| Crystal | Symmetry | System | Theory | Remark | Result |
|---|---|---|---|---|---|
| SnTiCa2O6 | P4/mmm | - | rigid-ion Morse (force field) | - | lowest optical phonon at the zone centre (negative if imaginary) 72.55 cm⁻¹ |
| ZnMgO2 | R3m | at 8 GPa | DFT (PBEsol) | - | lowest optical phonon at the zone centre (negative if imaginary) 105.9 cm⁻¹; mean electronic relative permittivity 3.783 |
| cubic BZO | Pm-3m | at 3 GPa | SevenNet-0 (machine-learned potential) | - | lowest optical phonon at the zone centre (negative if imaginary) 92.25 cm⁻¹ |
| Ti3SrBa2O9 | P4mm | - | SevenNet-0 (machine-learned potential) | - | lowest optical phonon at the zone centre (negative if imaginary) -57.66 cm⁻¹ |
| TiMg2SiO6 | R3 | - | DFT (PBEsol) | - | lowest optical phonon at the zone centre (negative if imaginary) 239.5 cm⁻¹ |
| In5P4As | Imm2 | - | DFT (PBE) | - | lowest optical phonon at the zone centre (negative if imaginary) 48.81 cm⁻¹ |
| wurtzite magnesia | - | - | DFT (PBEsol) | - | lowest optical phonon at the zone centre (negative if imaginary) 190.9 cm⁻¹ |
| FeMnTi2 | P4/mmm | - | DFT (PBE) | - | lowest optical phonon at the zone centre (negative if imaginary) 160.1 cm⁻¹ |
| BC2N | Pmm2 | +4.5% uniaxial strain along [010] | DFT (PBE) | - | lowest optical phonon at the zone centre (negative if imaginary) 510.5 cm⁻¹; mean electronic relative permittivity 6.134 |
| zinc-blende ZnO | - | +3% biaxial strain in the (111) plane, other dimensions held | DFT (PBEsol) | - | lowest optical phonon at the zone centre (negative if imaginary) 335.5 cm⁻¹ |
| MoSTe | R3m | -1% uniaxial strain along [1-100] | r²SCAN+D3(BJ) | - | lowest optical phonon at the zone centre (negative if imaginary) 164.9 cm⁻¹ |
| Co2P (dicobalt phosphide) | Fm-3m | - | DFT-LDA | - | lowest optical phonon at the zone centre (negative if imaginary) 315.7 cm⁻¹ |
| GaMgLi2 | P63/mmc | - | DFT (PBEsol) | - | lowest optical phonon at the zone centre (negative if imaginary) 36.23 cm⁻¹ |
| Al2In3P5 | R3m | - | GFN1-xTB (tight binding) | - | lowest optical phonon at the zone centre (negative if imaginary) 34.50 cm⁻¹ |
| RbTlO | P4/nmm | - | revPBE+D3(BJ) | doubtful: it relaxed to a cell whose proportions differ from the given one's by over 8% | lowest optical phonon at the zone centre (negative if imaginary) 20.23 cm⁻¹ |
| cubic rhenium trioxide | Pm-3m | - | r2SCAN meta-GGA | - | lowest optical phonon at the zone centre (negative if imaginary) 341.6 cm⁻¹ |